crystal & symmetry & case & functional & remark & result & experiment \\
\hline
AgYTe$_2$ & P$\bar{4}$2$_1$m, No. 113 & - & r2SCAN & - & ΔH$_f$ -1.09 eV/atom & - \\
AlAg$_2$BSe$_4$ & I$\bar{4}$, No. 82 & - & phonons at Γ and the response to a field (r2SCAN) & - & AMSET input static dielectric constant ε$_0$ 9.4; effective polar optical phonon energy ħω_po 24 meV & - \\
Co$_3$Fe$_2$Mn(203) slab & P4/mmm, No. 123 & - & r2SCAN & - & surface energy σ 2.82 J m-2 & - \\
Sn$_3$AgCa$_3$ & Imm2, No. 44 & - & r2SCAN & - & r2SCAN resistivity of a square wire of width 8 nm at room temperature 64.2 μΩ cm & - \\
CuLi$_2$As & P6$_3$/mmc, No. 194 & - & r2SCAN & - & shear modulus 42 GPa; Young's modulus 100 GPa & - \\
YAl3Cl12 & P3112 & - & HSE06 & - & computed smallest direct band-gap energy E$_g$,dir 5.56 eV & - \\
antifluorite Ca$_2$Ge & - & - & HSE06 & - & computed smallest direct band-gap energy E$_g$,dir 1.06 eV & - \\
Ba2SnTe3 & C2/m & temperature: 600, bands: hse06, carriers: electrons, doping: 19 & r2SCAN's bands fitted to HSE06's (with spin-orbit coupling) & - & HSE06+SOC band gap of the bands used 2.13 eV & - \\
Zr$_3$Ca$_2$O$_8$(31$\bar{1}$) slab & C2/m, No. 12 & - & r2SCAN & - & surface energy σ 0.91 J m-2 & - \\
Sn$_2$Cd$_2$AsP$_3$ & C2, No. 5 & - & r2SCAN & - & lattice thermal conductivity along the a axis at room temperature from the Boltzmann transport equation with r2SCAN 12.68 W/(m·K); b-axis lattice thermal conductivity at room temperature from the Boltzmann transport equation with r2SCAN 11.35 W/(m·K); κ$_{ph}$ ∥ c (300 K, BTE, r2SCAN) 12.57 W/(m·K); Λ at κ$_{cum}$/κ$_L$ = 0.5 (r2SCAN phonon BTE, 300 K) 332.8 nm; isotopically pure average lattice thermal conductivity at room temperature (r2SCAN, BTE) 12.58 W/(m·K); four-phonon scattering fraction for heat-carrying modes at room temperature from the Boltzmann transport equation with r2SCAN 16.2 % & - \\
Nb$_3$InO$_9$ & P2$_1$, No. 4 & - & DD-r2SCANH with spin-orbit coupling & - & DD-r²SCANH E$_g$(min. direct) − E$_g$(fundamental) 0.13 eV & - \\
Sc$_2$SbTe & P$\bar{6}$m2, No. 187 & - & r2SCAN & - & net magnetization 0.00 Bohr magnetons per atom & - \\
In$_2$Mg$_3$S$_6$(131) slab & C2/m, No. 12 & - & r2SCAN & - & ionisation energy 6.08 eV & - \\
Ge$_2$Te$_3$ & P1, No. 1 & - & r2SCAN+D4 & - & net magnetization 0.00 Bohr magnetons per atom & - \\
FeCaO$_4$(123) slab & I4$_1$/a, No. 88 & - & r2SCAN & - & surface energy σ 0.73 J m-2 & - \\
TiScN$_2$ & P4/mmm, No. 123 & - & r2SCAN & - & phonon-limited resistivity at room temperature along the most conductive direction (r2SCAN, with any spin-orbit correction) 14.29 μΩ cm & - \\
Ru$_3$TaSc$_3$ & R3m, No. 160 & - & r2SCAN, with independent particles & - & Im(ñ) of the film at 365 nm 3.43; thin-film refractive index (n) at λ = 365 nm 3.12 & - \\
AlGaLa$_2$O$_6$ & R$\bar{3}$, No. 148 & - & r2SCAN & - & high-frequency dielectric constant 4.48; frequency of the lowest Γ-point optical mode 48 cm^-1; max. Gamma-point phonon frequency (incl. LO/TO splitting) 743 cm^-1; mean wavenumber of the polar vibrational modes 182 cm^-1 & - \\
Sc2GeTe4 & R-3m & - & r2SCAN+rVV10 & - & shear modulus 21 GPa; Young's modulus 53 GPa & - \\
CoCuAg$_2$O$_4$ & P2/m, No. 10 & - & r2SCAN+U+rVV10 & - & ρ 7.49 g/cc; energy above the convex hull of competing phases 11 meV/atom & - \\
NaCa3RuO6 & R-3c & temperature: 300 & Boltzmann equation in the hybrid HSE06 & without scattering by spins & average κ$_L$ at room temperature (HSE06, BTE) 4.33 W/(m·K); lowest directional lattice thermal conductivity at room temperature from the Boltzmann transport equation with HSE06 4.00 W/(m·K); ratio of κ$_L$ along the most conductive direction to that along the least conductive at room temperature (Boltzmann transport, HSE06) 1.25 & - \\
BaAg6O4 & Pnna & (121) surface & r2SCAN & - & surface energy σ 0.71 J m-2 & - \\
Mn$_5$O$_8$ & C2/m, No. 12 & - & r2SCAN & - & ρ 5.00 g/cc; energy above the convex hull of competing phases -9 meV/atom; energy of cohesion 5.06 eV/atom & density = 4.85 g/cm³ (monoclinic, 293 K) \\
Ca3Ni2Sn7 & Cmmm & - & r2SCAN+rVV10 & - & ρ 6.21 g/cc; energy above the convex hull of competing phases 26 meV/atom; energy of cohesion 3.84 eV/atom; total DOS at the Fermi energy 0.48 per eV per atom & - \\
MgK$_2$SiTe$_4$ & I$\bar{4}$2m, No. 121 & - & HSE06 & - & computed electronic band gap 2.08 eV & - \\
harmunite (Fe$_2$CaO$_4$) & - & - & r2SCAN & - & ΔH$_f$ -2.14 eV/atom & formation enthalpy = -363.37 kcal/mol (298 K) \\
Y4P3S & R-3m & - & r2SCAN+rVV10 & - & ρ 4.47 g/cc; energy above the convex hull of competing phases 17 meV/atom; energy of cohesion 5.93 eV/atom; total DOS at the Fermi energy 0.20 per eV per atom & - \\
Cu2CdO4 & I41/a & - & DD-r2SCANH with spin-orbit coupling & - & computed electronic band gap 1.43 eV & - \\
Cr$_4$GeSe$_8$ & F$\bar{4}$3m, No. 216 & - & Boltzmann equation in r2SCAN & without scattering by electrons or spins; metallic, and in good metals electrons carry most of the heat; the lattice part leaves out scattering by electrons, so may be too high & lattice thermal conductivity anisotropy ratio κ$_{max}$/κ$_{min}$ at room temperature (BTE, r2SCAN) 1.00; lattice thermal conductivity along the least conductive direction at room temperature (BTE, r2SCAN) 7.61 W/(m·K); r2SCAN direction-averaged lattice thermal conductivity κ$_L$ at room temperature 7.61 W/(m·K) & - \\
HfGeTe4 & Cmc21 & - & vdW-DF3-opt2 & - & ρ 7.24 g/cc; energy above the convex hull of competing phases -3 meV/atom & density = 7.35 g/cm³ (orthorhombic, 113 K, X-ray density) \\
Nb$_3$C$_2$ & R$\bar{3}$m, No. 166 & spin-orbit: if heavy & r2SCAN & - & phonon-limited resistivity at room temperature along the most conductive direction (r2SCAN, with any spin-orbit correction) 13.93 μΩ cm; resistivity anisotropy ρ$_{max}$/ρ$_{min}$ (r2SCAN, with any spin-orbit correction) 1.38; electrical resistivity due to phonon scattering at 77 K in the Ziman approximation, using r2SCAN with any correction for spin-orbit interaction 1.47 μΩ cm; temperature coefficient of the phonon-limited resistivity at room temperature (r2SCAN, with any spin-orbit correction) 0.451 % per K; r2SCAN Drude scattering time τ of electrons at room temperature, including any SOC correction 10.8 fs; Drude plasma frequency from r2SCAN, SOC-corrected where applicable 5.14 eV & - \\
Al$_{10}$MgO$_{16}$(20$\bar{1}$) slab & Cm, No. 8 & - & r2SCAN & - & surface energy σ 1.54 J m-2 & - \\